Calculated properties

When PdN2F14 (I4/m) (+4.5% biaxial strain in the (001) plane) is calculated with rev-vdW-DF2, the energy difference ΔE with respect to the unstrained lattice is 3.048 meV atom⁻¹ and the mean biaxial stress (tension positive) is 0.913 GPa.
When Ruddlesden-Popper Sr2SnO4 (I4/mmm, no. 139) (under an applied pressure of 1.5 GPa) is calculated with LAK, the atomic volume is 15 Å³/atom.